- clean RuAl(110), surface Ru atom (bonded to 6 Al and 4 Ru, and to Cl of the adsorbate; 0.2 Å above the adsorbate-free surface's top heavy atom; one of 4 alike) beside intact adsorbed WCl5, surface coverage 1.00 nm⁻²: PBEsol ΔSCF on r2SCAN+rVV10 geometries (remark: its lab check passed, but had no case like this; its calibration, in a metal, may not carry over; at best metastable, as a reacted form is lower) EB(Ru 3d5/2) (EF = 0, calibrated to one experimental line) 278.96 eV
- (2×2)-O_hcp/Ru(0001) at θ_O = 0.25, surface Ru atom (bonded to H and 9 Ru, and to B of the adsorbate; 1.2 Å below the adsorbate-free surface's top heavy atom) beside intact adsorbed BH3, surface coverage 0.99 nm⁻²: RPBE ΔSCF on r2SCAN+rVV10 geometries (remark: its lab check passed, but had no case like this; at best metastable, as a reacted form is lower) EB(Ru 3d5/2) (EF = 0, calibrated to one experimental line) 279.73 eV, Ru 3d5/2 CLS relative to the substrate component -0.26 eV